DFT results

Within PBEsol, Co on the Ni site (Co_Ni) in AlNi2Ti2 (P4/mbm, no. 127) (1 of 12 replaced) is found to have a N(E) within ~0.4 eV of EF of 0.683 states/eV per atom.
Within PBEsol, Ag on the Ir site (Ag_Ir) in IrNiSr (Imma, no. 74) (1 of 12 replaced) is found to have a N(E) within ~0.4 eV of EF of 0.769 states/eV per atom.
Al2C2Ti3V (P-3m1, no. 164) was studied in MS-B86bl, where its N(E) within ~0.4 eV of EF equals 0.428 states/eV per atom.
Ag on the Ni site (Ag_Ni) (site 1 of 4) in FeNi7 (P-6m2, no. 187) (14.3% Ag substitution) was studied in WC, where its N(E) within ~0.4 eV of EF equals 1.366 states/eV per atom, its spin polarization P close to the Fermi level equals -63.47 %, its total magnetization of the cell equals 6.271 μB and its largest on-site spin moment equals 2.510 μB.
In substituting for Sn (6-fold site) in LaRuSn3 (I4mm) (1 in 15) was studied in r2SCAN, where its N(E) within ~0.4 eV of EF equals 0.442 states/eV per atom.
Within r2SCAN, Cl substituting for O in CaCo3V4O12 (Im-3) (1 in 24) (remark: doubtful) is found to have a N(E) within ~0.4 eV of EF of 0.287 states/eV per atom.
Within PBEsol, a neutral Sc interstitial in Ca2ScPt7P3 (I-4m2) (26-atom cell) is found to have a N(E) within ~0.4 eV of EF of 0.344 states/eV per atom.
Within HSE12, hexagonal CW is found to have a N(E) within ~0.4 eV of EF of 0.080 states/eV per atom.
Hf on the Sc site (Hf_Sc) in InScZr4 (C2/m, no. 12) (1 of 6 replaced) was studied in HSE06, where its N(E) within ~0.4 eV of EF equals 0.759 states/eV per atom.
Within r2SCAN, Mg on the vanadium site (Mg_V) in corundum-type O3V2 (6.25% Mg substitution) is found to have a N(E) within ~0.4 eV of EF of 0.431 states/eV per atom, a spin polarization P close to the Fermi level of 99.31 %, a total magnetization of the cell of 29 μB and a largest on-site spin moment of 1.691 μB.
Within HISS, Hf on the Ta site (Hf_Ta) (site 1 of 4) in ordered Ta1.6Nb0.4C (P-1, no. 2) (1 of 16 replaced) is found to have a N(E) within ~0.4 eV of EF of 0.180 states/eV per atom.
Within MS1, Te on the S site (Te_S) (site 4 of 4) in Pt3S4Se4Ta (P3m1, no. 156) (1 of 12 replaced) is found to have a N(E) within ~0.4 eV of EF of 0.185 states/eV per atom.
AgBiPd6 (P4/mmm, no. 123) was studied in r2SCAN, where its N(E) within ~0.4 eV of EF equals 0.716 states/eV per atom.
Within r2SCAN+rVV10, Pt2SSe2Te (Cm, no. 8) is found to have a N(E) within ~0.4 eV of EF of 0.198 states/eV per atom.
YCuMnTe3 (Cmcm) was studied in MVS, where its N(E) within ~0.4 eV of EF equals 0.062 states/eV per atom, its spin polarization P close to the Fermi level equals 27.68 % and its largest on-site spin moment equals 4.334 μB.
A neutral H interstitial defect (H_i) in Cu4InPd (F-43m, no. 216) (24 atoms per supercell) was studied in HSE06, where its N(E) within ~0.4 eV of EF equals 0.245 states/eV per atom.